First-principles data

1. H on O's site in a stack of monoclinic HfO2(001) between TiN(111) electrodes, 2.0 Å from the electrode's outer plane at interface 1, at a site bonded to 2 Hf + 1 Ti, 6.3×10¹³ per cm²: DFT-r2SCAN (remark: one site in one model) electron transfer to the electrode from the defect (QTAIM/Bader), number of electrons 0.08, shortest bond distance from the H atom, to a neighboring Ti 1.93 Å, Bader charge on H -0.72 e